Simulation summary

r²SCAN gives full-Heusler Co2MnAl a cell volume per atom of 11.3 Å^3/atom.
r²SCAN predicts that Bi4Au3O12 [No. 204] (remark: with spin-orbit coupling) has an E_hull (compound itself excluded from the hull) of 32 meV per atom.
r²SCAN gives La2Ni7 [R-3m] a modulus of elasticity in shear of 48 GPa and an elastic modulus of 128 GPa.
r²SCAN predicts that the (021) surface of Nb3GaSi [No. 65] has a specific surface energy of 2.46 J/m².
r²SCAN predicts that CaMn4Al8 [No. 139] has a compression modulus of 82 GPa.
PBEsol, harmonic gives NaPd3H2 [No. 65] a lowest non-acoustic phonon frequency at Γ using the PBEsol functional (negative values denote imaginary modes) of 61 cm^-1, a highest zone-centre vibrational frequency in PBEsol neglecting LO–TO splitting of 947 cm^-1, a lowest phonon frequency at cell-doubling q-points (PBEsol, negative if imaginary) of 44 cm^-1, a most negative imaginary-mode wavenumber calculated with the PBEsol functional (0 if none) of 0 cm^-1, a maximum phonon frequency (PBEsol) of 964 cm^-1 and an average phonon frequency (PBEsol) of 299 cm^-1.
r²SCAN+U gives MgMoO3 [No. 62] a mass per unit volume of 5.22 g cm⁻³ and an E_hull (compound itself excluded from the hull) of 84 meV per atom.
r²SCAN+DMFT at 600 K with a fixed double counting predicts that HfTa2C3 [No. 71] has a magnetic-ion contribution to the states at the poorer edge of the DMFT gap (0 if there is no gap or a wide band sets it) of 0.00 %.